Computed values

Compound	Case	Method	Remark	Result
amorphous indium gallium zinc oxide with an atomic ratio of In:Ga:Zn = 2:1:1	In atom (bonded to 5 O; 3.92 Å from the defect) at an O vacancy (charge 0; the missing O was bonded to 1 In, 1 Ga and 1 Zn; nearest metals Ga at 1.5 Å, In at 1.9 Å, Zn at 2.5 Å, Ga at 3.4 Å and Zn at 3.5 Å)	r2SCAN	such values missed their lab check, which had only other elements; a learned potential made the glass; the sign means little, as η is near 1	quadrupole coupling constant C_Q of ¹¹⁵In 197 MHz; quadrupole asymmetry parameter η 0.93
InGaZnO4 in the amorphous phase	In atom (bonded to 5 O; 3.55 Å from the defect) at an O vacancy holding one H (charge -1; as H on metal; the missing O was bonded to 2 In, 1 Ga and 1 Zn; nearest metals In at 2.1 Å, Ga at 2.1 Å, Zn at 2.2 Å, In at 2.3 Å and Zn at 3.3 Å)	r2SCAN	such values missed their lab check, which had only other elements; a learned potential made the glass; it may ionize in a larger cell; metals trap two of the electrons, and in HSE06 such forms are almost never as stable as charge +1; the sign means little, as η is near 1	quadrupole coupling constant C_Q of ¹¹⁵In 213 MHz; quadrupole asymmetry parameter η 0.98
amorphous indium gallium zinc oxide with an atomic ratio of In:Ga:Zn = 3:1:2	In atom (bonded to 6 O at 2.08 to 2.60 Å), quenched sample no. 4, free of defects	r2SCAN	such values missed their lab check, which had only other elements; a learned potential made the glass	quadrupole coupling constant C_Q of ¹¹⁵In 216 MHz; quadrupole asymmetry parameter η 0.54
amorphous indium gallium zinc oxide with an atomic ratio of In:Ga:Zn = 10:1:1	In atom (bonded to 5 O at 2.05 to 2.27 Å), quenched sample no. 1, free of defects	LAK on r²SCAN geometries	such values missed their lab check, which had only other elements; a learned potential made the glass; the sign means little, as η is near 1	quadrupole coupling constant C_Q of ¹¹⁵In -180 MHz